{"compound": "YAlBN₃", "space_group": "P3m1", "method": "DFT-PBE", "computed smallest valence-to-conduction band gap at the same k-point [eV]": 1.945}
{"compound": "Zn₂SnGeO₆", "space_group": "R3", "system": "-1.5% biaxial strain in the (0001) plane", "method": "HSE06@PBE", "computed smallest valence-to-conduction band gap at the same k-point [eV]": 3.032}
{"compound": "CaPbZr₂O₆", "space_group": "Amm2", "method": "GW (G₀W₀@PBE)", "computed smallest valence-to-conduction band gap at the same k-point [eV]": 4.433}
{"compound": "BaSrHfTiO6", "space_group": "Pmmm", "method": "DFT-HSE06", "computed smallest valence-to-conduction band gap at the same k-point [eV]": 3.857}
{"compound": "Ba₂PbAs₂", "space_group": "Cmc2₁", "method": "HSE06@PBE", "computed smallest valence-to-conduction band gap at the same k-point [eV]": 0.921}
{"compound": "CdI2", "system": "sheet, +1% biaxial strain in its plane", "method": "HSEsol", "computed smallest valence-to-conduction band gap at the same k-point [eV]": 3.678}
{"compound": "Ga₂S₃ (digallium trisulfide)", "space_group": "Imm2", "system": "at 2 GPa", "method": "WC", "computed smallest valence-to-conduction band gap at the same k-point [eV]": 1.486, "expt.": "Ga2S3 (Cc) at ambient pressure: band gap 3.4 eV"}
{"compound": "Zn₅Se₄Te", "space_group": "I4̄m2", "system": "+2% biaxial strain in the (100) plane", "method": "DFT-r2SCAN", "computed smallest valence-to-conduction band gap at the same k-point [eV]": 1.169}
{"compound": "ZnWO₄ (zinc tungsten oxide)", "system": "two-dimensional structure, -1% biaxial strain in its plane", "method": "DFT-PBEsol", "computed smallest valence-to-conduction band gap at the same k-point [eV]": 3.768}
{"compound": "Li₅PS₄Cl₂", "space_group": "Amm2", "method": "GLLB-SC", "computed smallest valence-to-conduction band gap at the same k-point [eV]": 4.819}
{"compound": "Si₇Ge₄Sn₃", "space_group": "Cm", "system": "+1.2% biaxial strain in the (010) plane", "method": "optB88-vdW", "computed smallest valence-to-conduction band gap at the same k-point [eV]": 0.237}
{"compound": "BC₂N", "space_group": "Pmm2", "method": "HSE06@PBE", "computed smallest valence-to-conduction band gap at the same k-point [eV]": 3.107}
{"compound": "Ba3MgNb2O9", "space_group": "P-3m1", "system": "at 2.5 GPa", "method": "DFT-r2SCAN", "computed smallest valence-to-conduction band gap at the same k-point [eV]": 3.511}
{"compound": "ZrPtGe", "space_group": "F-43m", "method": "PBE0", "computed smallest valence-to-conduction band gap at the same k-point [eV]": 3.219}
{"compound": "CaSc₂Si₂", "space_group": "P4mm", "method": "GW (G₀W₀@PBEsol)", "computed smallest valence-to-conduction band gap at the same k-point [eV]": 0.989}
{"compound": "HfSnTi2O8", "space_group": "P2", "method": "WC", "computed smallest valence-to-conduction band gap at the same k-point [eV]": 3.194}
{"compound": "In₂Ga₃As₅", "space_group": "R3m", "method": "r2SCAN0", "computed smallest valence-to-conduction band gap at the same k-point [eV]": 1.448, "expt.": "Ga0.6In0.4As (alloy, F-43m): band gap 0.9 eV (polycrystal, direct, n-type, extrapolated to 0 K, optical absorption)"}
{"compound": "KLaTi₂O₆", "space_group": "Amm2", "system": "+1% biaxial strain in the (001) plane", "method": "DFT-PBEsol", "computed smallest valence-to-conduction band gap at the same k-point [eV]": 2.058}
{"compound": "MoW₃S₂Se₆", "system": "two-dimensional structure, +2% biaxial strain in its plane", "method": "HSE06@PBE", "computed smallest valence-to-conduction band gap at the same k-point [eV]": 1.911}
{"compound": "SnSi₄C₅", "space_group": "P3m1", "system": "+0.8% biaxial strain in the (0001) plane", "method": "PBE0@PBE", "computed smallest valence-to-conduction band gap at the same k-point [eV]": 3.908}
{"compound": "BiPO4", "space_group": "Cmcm", "system": "+2.25% biaxial strain in the (010) plane, other dimensions held", "method": "DFT (LDA)", "computed smallest valence-to-conduction band gap at the same k-point [eV]": 3.894}
{"compound": "WMo3S8", "space_group": "Imm2", "method": "PBE+D3(BJ)", "computed smallest valence-to-conduction band gap at the same k-point [eV]": 1.497}
{"compound": "Hf3Zr2O10", "space_group": "R-3m", "system": "+4.5% biaxial strain in the (10-10) plane", "method": "DFT (LDA)", "computed smallest valence-to-conduction band gap at the same k-point [eV]": 3.432}
{"compound": "PbSe (lead monoselenide)", "space_group": "Cmcm", "method": "rev-vdW-DF2", "computed smallest valence-to-conduction band gap at the same k-point [eV]": 0.778, "expt.": "PbSe (rocksalt, Fm-3m): smallest direct gap 0.29 eV (300 K, direct)"}